[DFT (LDA)] hexagonal PdIrSi [P-62m]: density of states within about 0.2 eV of the Fermi level = 0.623 states/eV per atom
[DFT-PBE] ReTe2 [P-3m1]: density of states within about 0.2 eV of the Fermi level = 0.678 states/eV per atom, mean Fermi velocity = 3.386 10⁵ m/s, spin polarisation near the Fermi level = 58.07 %, largest spin moment on one atom = 1.201 μB
[DFT-PBEsol] Ag2CuSn [Pmn21], at 12 GPa: density of states within about 0.2 eV of the Fermi level = 0.231 states/eV per atom
[DFT-PBE] WMoO6 [Cmm2], at 3 GPa: lattice constant a = 10.74 Å, lattice constant b = 10.76 Å, lattice constant c = 3.903 Å, density = 5.531 g/cm³, mean distance to the nearest neighbour = 1.783 Å, shortest distance from Mo to its first shell of neighbours = 1.736 Å
[MACE-MPA-0 (machine-learned potential)] rhombohedral TiBiAl2O6 [R3], +4.5% shear strain between [11-20] and [1-100]: energy relative to the unstrained cell = 5.070 meV/atom, shear stress = 3.372 GPa
[DFT (LDA)] orthorhombic hydrogen [Cmmm], +2.25% shear strain between [010] and [100] (remark: doubtful: this method may have relaxed the cell to another structure than the given one): energy relative to the unstrained cell = 0.177 meV/atom, shear stress = -0.198 GPa
[PET-OMat-S (machine-learned potential)] hexagonal Ni7Si4 [P-6m2]: lowest optical phonon at the zone centre (negative if imaginary) = 62.40 cm⁻¹
[DFT-PBEsol] tetragonal Ru2PtNi [P4/mmm], -2.4% uniaxial strain along [100]: lattice constant c = 3.863 Å, density = 14.55 g/cm³, mean distance to the nearest neighbour = 2.596 Å, shortest distance from Pt to its first shell of neighbours = 2.596 Å, longest distance from Pt to its first shell of neighbours = 2.683 Å, mean transverse strain = 0.855 %
[DFT-r2SCAN] orthorhombic RuCo2NiSi8 [Pmmm], +2.4% shear strain between [010] and [100]: calculated band gap = 0.00 eV
[DFT (LDA)] cubic Na2Cd3Te4 [P-43m]: lowest optical phonon at the zone centre (negative if imaginary) = 37.99 cm⁻¹
[DFT-PBE] ilmenite-type MgGeO3 [R-3], on the lattice of MgCoO3: bulk modulus = 201 GPa [measured: unstrained MgGeO3 (ilmenite, R-3): bulk modulus = 187 GPa (cubic-anvil XRD)]
[HSE06@PBE] monoclinic GeSnO4 [P2_1/c], +0.8% biaxial strain in the (001) plane: calculated band gap = 2.39 eV
[LDA+SOC] Pb2HgSn2Te5 [P4mm], at 2 GPa: density of states within about 0.2 eV of the Fermi level = 0.345 states/eV per atom
[DFT-PBEsol] orthorhombic Ge2Si3 [Imm2], +0.5% uniaxial strain along [001]: mean electron mass = 0.26 electron masses
[r2SCAN+rVV10] trigonal In3GaSe3S [P3m1]: calculated smallest direct gap = 0.903 eV
[vdW-DF] trigonal ScGe2SbTe5 [P3m1]: energy of formation = -0.43 eV per atom
[DFT-PBEsol] Ge2CrWTe6, nanosheet: net moment = 0.27 μB per atom
[PBE0@PBE] Cs2ClBr [P4mm], -1% biaxial strain in the (001) plane: calculated smallest direct gap = 6.376 eV
[DFT-PBE] Co4NiIrCu2 [P2/m]: calculated band gap = 0.00 eV
[DFT-PBE] cubic elemental antimony [Pm-3m]: density of states within about 0.2 eV of the Fermi level = 0.503 states/eV per atom, mean Fermi velocity = 15.58 10⁵ m/s
[optB86b-vdW] rhombohedral VAlO3 [R-3], -4.5% biaxial strain in the (0001) plane: density of states within about 0.2 eV of the Fermi level = 0.343 states/eV per atom, spin polarisation near the Fermi level = -90.72 %, largest spin moment on one atom = 0.866 μB
[GFN1-xTB (tight binding)] monoclinic SnGeSi5C5 [Cm], +2% biaxial strain in the (001) plane: density of states within about 0.4 eV of the Fermi level = 0.189 states/eV per atom
[DFT-PBE] tetragonal PbTiO3 [P4mm], +1.2% uniaxial strain along [100]: energy relative to the unstrained cell = 0.743 meV/atom, uniaxial stress, positive in tension = 1.398 GPa
[DFT-PBEsol] hexagonal NbWCo6 [P-6m2]: energy of formation = -0.19 eV per atom